Relaxed structures from a DFT study of the gas-phase addition WOCl4 + HCOOH → W(HCOO)(OH)Cl4

They can include metastable forms and fragments. Learned potentials proposed many of the starting structures.

A free molecule (1 C, 4 Cl, 2 H, 3 O and 1 W atoms, singlet), relaxed in ωB97X-D3(BJ):
11
pbc="F F F"
W -0.711 -0.352 0.167
Cl -0.43 -2.569 -0.283
Cl -0.841 1.895 0.706
Cl -1.394 -0.882 2.261
Cl -0.101 0.193 -2.037
O -2.42 -0.281 -0.508
H -2.773 0.102 -1.321
O 1.109 -0.198 0.534
C 2.24 0.517 0.242
H 2.125 1.07 -0.71
O 3.195 0.506 0.946
